PBEsol (partly with r2SCAN force constants) + T-matrix and Boltzmann transport gives a substitutional yttrium impurity at the germanium site in argutite (GeO2) (charge -1, no free-carrier scattering, averaged over directions) (remark: the same calculation in r2SCAN missed its lab check on dopants that give free carriers; the defect's scattering is probably a little low; rough, as an atom is too loosely held to be harmonic) a kL (300 K, defect conc. 1e17 cm⁻³) of 44.9 W/mK, a phonon heat conductivity for 1 × 10¹⁸ defects per cubic centimetre at 300 K of 44.8 W/mK, a κL at 300 K with 1 × 10¹⁹ defects/cm³ of 43.3 W/mK, a κ_latt(300 K) at a defect concentration of 1×10²⁰ cm⁻³ of 34.8 W/mK and a kL (300 K, defect conc. 1e21 cm⁻³) of 16.9 W/mK. HSE06 (partly with r2SCAN force constants) + T-matrix and Boltzmann transport predicts that a substitutional tin impurity at the aluminum site in 2H-AlN (charge +1, no free-carrier scattering, 1e20 defects/cm³, averaged over directions) (remark: the same calculation in r2SCAN missed its lab check on dopants that give free carriers; the defect's scattering is probably a little low) has a κL (300 K, defect IFC perturbation only) of 277 W/mK. HSE06 (partly with r2SCAN force constants) + T-matrix and Boltzmann transport gives a substitutional indium impurity at the silicon site in β-Si3N4 [P63/m, hexagonal] (charge -1, no free-carrier scattering, 1e20 defects/cm³, averaged over directions) (remark: the same calculation in r2SCAN missed its lab check on dopants that give free carriers; the defect's scattering is probably a little low; may not be converged in the phonon mesh; this method makes the pure crystal's conductivity far too high) a phonon thermal conductivity kph at 300 K for a Casimir length of 20 nm of 16.5 W/mK, a phonon thermal conductivity kph at 300 K for a Casimir length of 100 nm of 28.2 W/mK and a phonon thermal conductivity kph at 300 K for a Casimir length of 1000 nm of 41.0 W/mK. PBEsol (partly with r2SCAN force constants) + T-matrix and Boltzmann transport predicts that a substitutional phosphorus impurity at the oxygen site in wurtzite ZnO [P63mc, hexagonal] (charge -1, no free-carrier scattering, 1e20 defects/cm³, averaged over directions) (remark: the same calculation in r2SCAN missed its lab check on dopants that give free carriers; the defect's scattering is probably a little low; the change in the bonds probably reaches beyond the atoms calculated) has a κL (300 K, defect IFC perturbation only) of 33.2 W/mK. PBEsol (partly with r2SCAN force constants) + T-matrix and Boltzmann transport gives La on B's site in zinc-blende BP [F-43m] (neutral, La relaxed off the site, 1e20 defects/cm³) (remark: the same calculation in r2SCAN missed its lab check; from a small supercell, whose images affect the defect strongly; the force constants are rough) a κ_lat at 300 K with the defects modeled as pure mass disorder of 132 W/mK and a κL (300 K, defect IFC perturbation only) of 133 W/mK. PBEsol (partly with r2SCAN force constants) + T-matrix and Boltzmann transport predicts that H on As's site in zinc-blende GaAs [F-43m] (charge -2, H relaxed off the site, like an interstitial beside a vacancy, no free-carrier scattering, 1e20 defects/cm³) (remark: the same calculation in r2SCAN missed its lab check on dopants that give free carriers; the defect's scattering is probably a little low; may not be converged in the phonon mesh; from a small supercell, whose images affect the defect strongly; rough, as an atom is too loosely held to be harmonic; rough, as it relaxed to another structure than r2SCAN's; that move may be an artifact of one k-point; rough, as its distortion may be an artifact of one k-point) has a phonon thermal conductivity kph at 300 K for a Casimir length of 20 nm of 3.81 W/mK, a phonon thermal conductivity kph at 300 K for a Casimir length of 100 nm of 5.81 W/mK and a phonon thermal conductivity kph at 300 K for a Casimir length of 1000 nm of 7.33 W/mK. HSE06 (partly with r2SCAN force constants) + T-matrix and Boltzmann transport gives a substitutional calcium impurity at the silicon site in zinc-blende SiC (charge +1, 3 unpaired electrons, no free-carrier scattering) (remark: the same calculation in r2SCAN missed its lab check on dopants that give free carriers; the defect's scattering is probably a little low; leaves out scattering by the defect's spin or reorientation; may not be converged in the phonon mesh; rough, as it's largely extrapolated to long waves; from a small supercell, whose images affect the defect strongly) a kL (300 K, defect conc. 1e21 cm⁻³) of 41.4 W/mK. PBEsol (partly with r2SCAN force constants) + T-matrix and Boltzmann transport gives a substitutional aluminum impurity at the indium site in bixbyite In2O3 [Ia-3, cubic] (S6-symmetric In site, charge +2, no free-carrier scattering) (remark: the same calculation in r2SCAN missed its lab check on dopants that give free carriers; the defect's scattering is probably a little low; rough, as it's largely extrapolated to long waves; rough, as an atom is too loosely held to be harmonic) a kL (300 K, defect conc. 1e21 cm⁻³) of 4.67 W/mK. r2SCAN + T-matrix and Boltzmann transport predicts that C on O's site in rutile SnO2 [P42/mnm] (charge +4, C relaxed off the site, like an interstitial beside a vacancy, no free-carrier scattering, 1e20 defects/cm³, averaged over directions) (remark: this method missed its lab check on dopants that give free carriers) has a κ_lat at 300 K with the defects modeled as pure mass disorder of 47.0 W/mK. PBEsol (partly with r2SCAN force constants) + T-matrix and Boltzmann transport predicts that manganese in an interstitial position in C [Fd-3m, cubic] (charge +1, no free-carrier scattering, 1e20 defects/cm³) (remark: the same calculation in r2SCAN missed its lab check on dopants that give free carriers; from a small supercell, whose images affect the defect strongly; rough, as a distortion around the defect is nearly unstable) has a κL (300 K, massless defect, IFC perturbation only) of 398 W/mK. HSE06 (partly with r2SCAN force constants) + T-matrix and Boltzmann transport gives a substitutional tantalum impurity at the indium site in cubic InAs [F-43m, cubic] (charge +2, no free-carrier scattering, 1e20 defects/cm³) (remark: the same calculation in r2SCAN missed its lab check on dopants that give free carriers; the change in the bonds probably reaches beyond the atoms calculated; from a small supercell, whose images affect the defect strongly) a κ_lat at 300 K with the defects modeled as pure mass disorder of 21.3 W/mK. PBEsol (partly with r2SCAN force constants) + T-matrix and Boltzmann transport predicts that C on P's site in zinc-blende AlP [F-43m] (charge -1, no free-carrier scattering, 1e20 defects/cm³) (remark: the same calculation in r2SCAN missed its lab check on dopants that give free carriers) has a κ_lat at 300 K with the defects modeled as pure mass disorder of 74.1 W/mK. PBEsol (partly with r2SCAN force constants) + T-matrix and Boltzmann transport gives a vacancy on the O sublattice of MgO [Fm-3m, cubic] (charge +2, no free-carrier scattering) (remark: the same calculation in r2SCAN missed its lab check on dopants that give free carriers; the defect's scattering is probably a little low; a lower structure may have been missed; this charge state may not be the stable one) a kL (300 K, defect conc. 1e17 cm⁻³) of 54.2 W/mK, a phonon heat conductivity for 1 × 10¹⁸ defects per cubic centimetre at 300 K of 54.0 W/mK, a κL at 300 K with 1 × 10¹⁹ defects/cm³ of 52.4 W/mK, a κ_latt(300 K) at a defect concentration of 1×10²⁰ cm⁻³ of 42.0 W/mK and a kL (300 K, defect conc. 1e21 cm⁻³) of 21.0 W/mK. HSE06 (partly with r2SCAN force constants) + T-matrix and Boltzmann transport predicts that interstitial Na in zinc-blende GeSi [F-43m] (ordered model, charge +1, no free-carrier scattering, 1e20 defects/cm³) (remark: the same calculation in r2SCAN missed its lab check on dopants that give free carriers; the real, disordered material conducts heat much less well) has a phonon thermal conductivity kph at 300 K for a Casimir length of 20 nm of 8.32 W/mK, a phonon thermal conductivity kph at 300 K for a Casimir length of 100 nm of 19.3 W/mK and a phonon thermal conductivity kph at 300 K for a Casimir length of 1000 nm of 45.4 W/mK. r2SCAN + T-matrix and Boltzmann transport predicts that a substitutional magnesium impurity at the boron site in zinc-blende BN (charge +1, 2 unpaired electrons, no free-carrier scattering, 1e20 defects/cm³) (remark: this method missed its lab check on dopants that give free carriers; the defect's scattering is probably a little low; leaves out scattering by the defect's spin or reorientation; rough, as its spin state depends on the k-points; sensitive to a small gap between the defect's levels) has a κL (300 K, defect IFC perturbation only) of 377 W/mK. HSE06 (partly with r2SCAN force constants) + T-matrix and Boltzmann transport predicts that a substitutional nitrogen impurity at the oxygen site in monoclinic ZrO2 [P21/c, monoclinic] (threefold O site, charge -1, no free-carrier scattering, 1e20 defects/cm³, averaged over directions) (remark: the same calculation in r2SCAN missed its lab check on dopants that give free carriers; the defect's scattering is probably a little low; the host's anharmonic force constants fit less well than usual) has a κL (300 K, defect IFC perturbation only) of 10.8 W/mK. PBEsol (partly with r2SCAN force constants) + T-matrix and Boltzmann transport gives a substitutional iridium dopant in diamond cubic Si (neutral, 1 unpaired electron, 1e20 defects/cm³) (remark: the same calculation in r2SCAN missed its lab check; leaves out scattering by the defect's spin or reorientation; rough, as its electronic state depends on the k-points) a κ_lat at 300 K with the defects modeled as pure mass disorder of 51.0 W/mK and a κL (300 K, defect IFC perturbation only) of 60.4 W/mK. PBEsol (partly with r2SCAN force constants) + T-matrix and Boltzmann transport predicts that a substitutional tungsten impurity at the indium site in zinc-blende InP [F-43m, cubic] (charge +1, 2 unpaired electrons, no free-carrier scattering, 1e20 defects/cm³) (remark: the same calculation in r2SCAN missed its lab check on dopants that give free carriers; the defect's scattering is probably a little low; leaves out scattering by the defect's spin or reorientation) has a phonon thermal conductivity kph at 300 K for a Casimir length of 20 nm of 3.67 W/mK, a phonon thermal conductivity kph at 300 K for a Casimir length of 100 nm of 8.16 W/mK and a phonon thermal conductivity kph at 300 K for a Casimir length of 1000 nm of 16.5 W/mK. r2SCAN + T-matrix and Boltzmann transport gives tantalum in an interstitial position in c-BAs (charge +1, no free-carrier scattering, 1e20 defects/cm³) (remark: this method missed its lab check on dopants that give free carriers) a phonon thermal conductivity kph at 300 K for a Casimir length of 20 nm of 13.0 W/mK, a phonon thermal conductivity kph at 300 K for a Casimir length of 100 nm of 23.1 W/mK and a phonon thermal conductivity kph at 300 K for a Casimir length of 1000 nm of 32.3 W/mK. HSE06 (partly with r2SCAN force constants) + T-matrix and Boltzmann transport gives a substitutional gallium impurity at the aluminum site in cubic AlAs (neutral, 1e20 defects/cm³) (remark: the same calculation in r2SCAN missed its lab check) a phonon thermal conductivity kph at 300 K for a Casimir length of 20 nm of 8.51 W/mK, a phonon thermal conductivity kph at 300 K for a Casimir length of 100 nm of 20.6 W/mK and a phonon thermal conductivity kph at 300 K for a Casimir length of 1000 nm of 41.4 W/mK. HSE06 (partly with r2SCAN force constants) + T-matrix and Boltzmann transport gives oxygen in an interstitial position in zinc-blende GaP (charge -2, no free-carrier scattering) (remark: the same calculation in r2SCAN missed its lab check on dopants that give free carriers; the defect's scattering is probably a little low) a kL (300 K, defect conc. 1e17 cm⁻³) of 113 W/mK, a phonon heat conductivity for 1 × 10¹⁸ defects per cubic centimetre at 300 K of 109 W/mK, a κL at 300 K with 1 × 10¹⁹ defects/cm³ of 84.2 W/mK, a κ_latt(300 K) at a defect concentration of 1×10²⁰ cm⁻³ of 41.6 W/mK and a kL (300 K, defect conc. 1e21 cm⁻³) of 17.6 W/mK. PBEsol (partly with r2SCAN force constants) + T-matrix and Boltzmann transport predicts that a substitutional niobium impurity at the aluminum site in α-Al2O3 [R-3c, rhombohedral] (charge -1, 3 unpaired electrons, no free-carrier scattering, 1e20 defects/cm³, averaged over directions) (remark: the same calculation in r2SCAN missed its lab check on dopants that give free carriers; the defect's scattering is probably a little low; leaves out scattering by the defect's spin or reorientation) has a κL (300 K, defect IFC perturbation only) of 29.6 W/mK. r2SCAN + T-matrix and Boltzmann transport gives S on N's site in wurtzite GaN [P63mc] (charge +1, no free-carrier scattering, 1e20 defects/cm³, averaged over directions) (remark: this method missed its lab check on dopants that give free carriers; the defect's scattering is probably a little low) a phonon thermal conductivity kph at 300 K for a Casimir length of 20 nm of 17.5 W/mK, a phonon thermal conductivity kph at 300 K for a Casimir length of 100 nm of 41.8 W/mK and a phonon thermal conductivity kph at 300 K for a Casimir length of 1000 nm of 90.2 W/mK. HSE06 (partly with r2SCAN force constants) + T-matrix and Boltzmann transport gives a substitutional tin impurity at the indium site in GaInZnO4 [R3m, rhombohedral] (ordered model, charge +1, no free-carrier scattering, 1e20 defects/cm³) (remark: the same calculation in r2SCAN missed its lab check on dopants that give free carriers; the defect's scattering is probably a little low; the real, disordered material conducts heat much less well) a 300 K lattice thermal conductivity k⊥c of 27.4 W/mK and a c-axis lattice thermal conductivity κL at 300 K of 19.3 W/mK.